At the PBEsol on HSE06 geometries level, a Hf vacancy defect neighboring substitutional Si on the Hf site (v<sub>Hf</sub>–Si<sub>Hf</sub>) in monoclinic HfO<sub>2</sub> (charge -3, spin 1/2, about C1 symmetry, nucleus: Hf with 7 O at 2.04 to 2.24 Å, 2.21 Å from the atom with the most spin) (remark: the isotropic part lacks core polarization) shows an isotropic ¹⁷⁷Hf hyperfine coupling a of -16.2 MHz and an axial ¹⁷⁷Hf hyperfine coupling b (A∥ = a + 2b) of -0.43 MHz.